1. La2Ir3Ga (R-3m), neutral La-on-Ga antisite, 24-atom cell: r²SCAN mean radial shift ⟨Δr⟩ of the defect's first neighbours (negative if inward) 0.113 Å, maximum change in position of a host atom 0.119 Å
2. Ni3Cu3Al2 (R3m), neutral Al-on-Cu antisite (next to 4 Al, 1 Cu and 3 Ni), 32-atom cell: r²SCAN mean radial shift ⟨Δr⟩ of the defect's first neighbours (negative if inward) 0.033 Å, maximum change in position of a host atom 0.326 Å
3. tetragonal Rh₂CaGe₂ (P4/nmm), neutral Vac(Ca) center, 30-atom host supercell: r²SCAN mean radial shift ⟨Δr⟩ of the defect's first neighbours (negative if inward) -0.015 Å, maximum change in position of a host atom 0.052 Å
4. cubic Sn₃CaBa₄O₁₂ (Im-3m), neutral Vac(O) center (next to 2 Sn), 40-atom host supercell: GGA-PBEsol mean radial shift ⟨Δr⟩ of the defect's first neighbours (negative if inward) 0.107 Å, maximum change in position of a host atom 0.415 Å
5. tetragonal PtRh₂Mg (P4/mmm), neutral Vac(Mg) center, 32-atom host supercell: r²SCAN mean radial shift ⟨Δr⟩ of the defect's first neighbours (negative if inward) -0.063 Å, maximum change in position of a host atom 0.080 Å
6. CrFeNi6 (P4/mmm), neutral Ni-on-Fe antisite, 32-atom cell: r²SCAN mean radial shift ⟨Δr⟩ of the defect's first neighbours (negative if inward) -0.004 Å, maximum change in position of a host atom 0.006 Å
7. hexagonal In₃PdRh₂Mg₃ (P-62m), neutral Pd(In) center, 27-atom host supercell: r²SCAN mean radial shift ⟨Δr⟩ of the defect's first neighbours (negative if inward) -0.050 Å, maximum change in position of a host atom 0.200 Å
8. MgGa2Te4 (R-3m), neutral Te-on-Mg antisite, 28-atom cell: r²SCAN+D3(BJ) mean radial shift ⟨Δr⟩ of the defect's first neighbours (negative if inward) 0.151 Å, maximum change in position of a host atom 0.168 Å
9. orthorhombic Cr₃WNb₄N₄ (Amm2), neutral Vac(Nb) center (site 2 of 3), 24-atom host supercell: r²SCAN mean radial shift ⟨Δr⟩ of the defect's first neighbours (negative if inward) 0.061 Å, maximum change in position of a host atom 0.092 Å
10. rhombohedral InZnRhSr (R3m), neutral Rh(In) center, 32-atom host supercell: r²SCAN mean radial shift ⟨Δr⟩ of the defect's first neighbours (negative if inward) -0.072 Å, maximum change in position of a host atom 0.208 Å
11. Mo4C3 (R3m), neutral Mo vacancy (site 1 of 4), 28-atom cell: r²SCAN mean radial shift ⟨Δr⟩ of the defect's first neighbours (negative if inward) 0.021 Å, maximum change in position of a host atom 0.124 Å
12. orthorhombic CuPdMgO₄ (Imma), neutral Vac(Cu) center, 28-atom host supercell: r²SCAN mean radial shift ⟨Δr⟩ of the defect's first neighbours (negative if inward) 0.162 Å, maximum change in position of a host atom 0.210 Å
13. monoclinic NiCoFeB₃ (Cm), neutral Vac(Ni) center (site 1 of 2), 36-atom host supercell: r²SCAN mean radial shift ⟨Δr⟩ of the defect's first neighbours (negative if inward) -0.014 Å, maximum change in position of a host atom 0.059 Å
14. orthorhombic ordered MoS₁.₅Te₀.₅ (Pmc2₁), neutral Mo(Te) center, 24-atom host supercell: r²SCAN+rVV10 mean radial shift ⟨Δr⟩ of the defect's first neighbours (negative if inward) -0.082 Å, maximum change in position of a host atom 0.142 Å
15. tetragonal Ir₄Sr₂GeSb₃ (P-4m2), neutral Ge(Ir) center (site 3 of 3), 30-atom host supercell: r²SCAN mean radial shift ⟨Δr⟩ of the defect's first neighbours (negative if inward) 0.124 Å, maximum change in position of a host atom 0.230 Å
16. Mg2TeO5 (C2/c), neutral Mg-on-Te antisite, 48-atom cell: HSE mean radial shift ⟨Δr⟩ of the defect's first neighbours (negative if inward) 0.141 Å, maximum change in position of a host atom 0.199 Å